Calculated properties

Q: What does r2SCAN+U give for Li6CuB4O10 [P1]?
A: The zz component of the Cu electric-field-gradient tensor in its principal axis system is -11.5 ×10²¹ V/m², the ηQ(Cu) is 0.21, the magnitude of CQ(Cu) is 61.0 MHz and the highest ν_NQR(Cu) is 30.7 MHz.

Task: estimate the r2SCAN result for Sr2CaV2O8 [R-3m].
Answer: zz component of the Sr electric-field-gradient tensor in its principal axis system -12.6 ×10²¹ V/m², ηQ(Sr) 0.00, magnitude of CQ(Sr) 93.1 MHz, highest ν_NQR(Sr) 15.5 MHz, zz component of the Ca electric-field-gradient tensor in its principal axis system -4.89 ×10²¹ V/m² and ηQ(Ca) 0.00

Q: What does r2SCAN+rVV10 give for Y5ZrBi6 [C2/m]?
A: The zz component of the Zr electric-field-gradient tensor in its principal axis system is 0.28 ×10²¹ V/m², the ηQ(Zr) is 0.17, the magnitude of CQ(Zr) is 1.21 MHz and the highest ν_NQR(Zr) is 0.360 MHz.

Task: estimate the r2SCAN result for Ba2SrCaAu [P4/mmm].
Answer: zz component of the Ba electric-field-gradient tensor in its principal axis system -7.42 ×10²¹ V/m², ηQ(Ba) 0.15, magnitude of CQ(Ba) 42.3 MHz, highest ν_NQR(Ba) 21.2 MHz, zz component of the Sr electric-field-gradient tensor in its principal axis system -0.25 ×10²¹ V/m² and ηQ(Sr) 0.00

Q: What does r2SCAN give for Li3Sn2Cl7 [Cmc21]?
A: The zz component of the Sn electric-field-gradient tensor in its principal axis system is -8.67 ×10²¹ V/m² and the ηQ(Sn) is 0.16.

Task: estimate the r2SCAN result for Ti2AuO [Cmcm].
Answer: zz component of the O electric-field-gradient tensor in its principal axis system 1.05 ×10²¹ V/m², ηQ(O) 0.10, magnitude of CQ(O) 0.648 MHz and highest ν_NQR(O) 0.194 MHz

Task: estimate the r2SCAN result for Y5Ru4Ga [P4/mmm].
Answer: zz component of the Ga electric-field-gradient tensor in its principal axis system -1.27 ×10²¹ V/m², ηQ(Ga) 0.00, magnitude of CQ(Ga) 5.25 MHz and highest ν_NQR(Ga) 2.62 MHz

Q: What does r2SCAN give for TiWMn2 [P4/mmm]?
A: The zz component of the Ti electric-field-gradient tensor in its principal axis system is 0.52 ×10²¹ V/m², the ηQ(Ti) is 0.00, the magnitude of CQ(Ti) is 3.10 MHz, the highest ν_NQR(Ti) is 0.664 MHz, the zz component of the W electric-field-gradient tensor in its principal axis system is -2.18 ×10²¹ V/m² and the ηQ(W) is 0.00.